DFT results

1. CdPbSeTe (space group R3m, #160): PET-OMat-S (machine-learned potential) elastic constant C44 15.44 GPa, Poisson's ratio (Voigt–Reuss–Hill average) 0.346, isotropic aggregate VP 2.980 km/s, aggregate shear-wave velocity VS 1.447 km/s, Debye temperature from elastic wave velocities 157.0 K